Simulation summary

| compound | space group | case | functional | remark | result |
|---|---|---|---|---|---|
| NbCr4Ga | F-43m | neutral Nb vacancy, 24-atom cell | AM05 | - | density of states within about 0.4 eV of the Fermi level 0.875 states/eV per atom |
| Zn2Au2LaMg (10-10) | P-3m1 | 3.9 Å film | AM05 | - | density of states within about 0.2 eV of the Fermi level 0.506 states/eV per atom |
| Ba2EuCu6Al3 | C2/m | - | PBEsol | - | spin polarisation near the Fermi level 46.76 %; highest zone-centre vibration of the computed cell 326.1 cm⁻¹; largest spin moment on one atom 6.781 μB; energy of mixing from BaCu2Al and EuCu2Al in the R-3m structure 17.69 meV/atom |
| SnAuLa (110) | F-43m | 4.9 Å film | LDA | - | calculated smallest direct gap 0.414 eV |
| RhSb | - | (001) film, about 10 Å thick, with Bi for the outermost Sb | HSE06 | - | work function 4.3 eV |
| FeBiO4 | I41md | neutral O vacancy (2-fold site), 36-atom cell | r²SCAN+rVV10 | doubtful: the cells may be in different spin or electronic states, so their differences needn't come from the stated change | density of states within about 0.4 eV of the Fermi level 0.168 states/eV per atom; spin polarisation near the Fermi level 6.94 %; net spin moment of the cell 21.12 μB; largest spin moment on one atom 3.681 μB |
| Al3AgNi2 | P4/mmm | - | HSE06 | - | calculated band gap 0.0 eV |
| SnSr2 (001) | Pnma | 20.0 Å film | r²SCAN+D3(BJ) | - | ionization energy 2.5 eV |
| NbZr5CN5 | P4/mmm | neutral zirconium monovacancy (next to 1 C and 5 N), 48-atom cell, from the pure elements | HSE06 | doubtful: it includes the strain energy of another functional's geometry | formation energy 4.4 eV |
| Pt2Te2Se3S5 | P1 | - | rVV10 | - | formation energy -0.2 eV per atom |
| UO2F2 | R-3m | sheet, 2 layers | r²SCAN+rVV10+SOC | - | ionization energy 9.0 eV |
| Cu3KRb2As2 | R-3m | neutral potassium on the rubidium site, 32-atom cell, from the pure elements | HSE06 | doubtful: it includes the strain energy of another functional's geometry | formation energy -0.2 eV |
| Al2AgMn (110) | P4/mmm | 3.9 Å film | LDA | doubtful: it includes the strain energy of another functional's geometry | surface energy 1.9 J/m² |
| Zn4HgSe2Te3 | R3m | - | EV93 | - | calculated band gap 0.3 eV |
| ZrS | P4/nmm | - | r2SCAN | - | density of states within about 0.4 eV of the Fermi level 0.575 states/eV per atom |
| RhSc5Mg4 (101) | P4/mmm | 9.6 Å film | PBEsol | doubtful | density of states within about 0.2 eV of the Fermi level 1.428 states/eV per atom |
| VTeSe4 | C2/m | nanosheet, 1 layer | HSE06+D3(BJ) | - | largest spin moment on one atom 1.752 μB |
| K2SiAs2 | Ibam | - | LDA | - | calculated widest gap near the Fermi level 0.923 eV; calculated gap between filled and empty levels 0.923 eV |
| Hf2Sn2S5Se3 | P3m1 | As substituting for S (site 4 of 5), 1 in 15 | r²SCAN0 | - | calculated gap between filled and empty levels 0.000 eV |
| Ga4PtRu3 | R-3m | neutral platinum monovacancy, 32-atom cell | r2SCAN | - | mean outward shift of the defect site's first shell of neighbours -0.029 Å; largest shift of a host atom 0.068 Å |
| Cd5MgSe6 | R3 | sulfur substitutional on selenium (site 2 of 4), 1 in 12 | PBEsol | - | substitution energy -0.1 eV |
| Co2Fe7 (0001) | P-3m1 | 7.3 Å film | vdW-DF2 | doubtful: it includes the strain energy of another functional's geometry | surface energy 2.6 J/m² |
| Cd3BeTe4 | P-43m | sulfur substitutional on tellurium, 1 in 16 | PBEsol | - | calculated widest gap near the Fermi level 1.164 eV; calculated gap between filled and empty levels 1.164 eV |
| RhSrGeSi2 | I4mm | neutral strontium monovacancy, 25-atom cell, from the pure elements | PET-MAD-S 1.6 (machine-learned potential) | - | formation energy 3.6 eV |